r²SCAN gives CaPdSn4 (space group P21/m) a theoretical bandgap of 0.00 eV.